| Crystal | Space group | Functional | Remark | Compression modulus [GPa] |
|---|---|---|---|---|
| InAlGa2Se6 | #8 | PBEsol | - | 56 |
| La4Ir4NiPd | C2/m | PBEsol | - | 127 |
| LuSb2O4Cl | #123 | PET-OMat-S+D3(BJ) (machine-learned potential) | - | 84 |
| Au2Pd3In | #187 | PBEsol | - | 146 |
| B7NAs6 | R3 | PBEsol | - | 157 |
| Au2CaSnS3Te | #8 | PET-MAD-S 1.6 (machine-learned potential) | - | 34 |
| LiInO2 | I-42d | MACE-MPA-0 (machine-learned potential) | - | 61 |
| Mn3BiI3 | #6 | PET-OMat-S (machine-learned potential) | not the ground state | 14 |